DFT results

1. polar o-phase (Pca21) Hf$_{0.5}$Zr$_{0.5}$O$_{2}$ (010) film with 6 layers of metal ions and vacuum on both sides, c is the polar axis, cation planes alternate between Hf and Zr, 1×2 surface unit cell, nothing adsorbed: LDA on r²SCAN+rVV10 geometries (remark: not checked against measurements; it may have no barrier to the lower form; only metastable) magnitude of the vacuum-level offset between the two faces 0.74 eV